First-principles data

monoclinic HfO2 [P21/c], P incorporated on the O sublattice (P_O), at the 4e position, surrounded by 3 hafnium and 1 oxygen atoms averaging 2.19 Å away by DFT-HSE06 (remark: the host's gap may be too narrow; not checked against measurements) => ε(+/3+) − E_v 2.86 eV, E_c − ε(+/3+) 2.82 eV, ε(−/+) − E_v 3.47 eV, E_c − ε(−/+) 2.21 eV
4H-CSi, La incorporated on the C sublattice (La_C), 2b site, CN = 4 (Si), d_avg = 1.88 Å by r2SCAN with HSE06 band edges (remark: less sure for a partly filled d or f shell; an unsure finite-size correction; the host's gap may be too narrow; this method missed its lab check) => ε(3+/4+) − E_v 0.51 eV, E_c − ε(3+/4+) 2.63 eV, ε(2+/3+) − E_v 0.99 eV, E_c − ε(2+/3+) 2.15 eV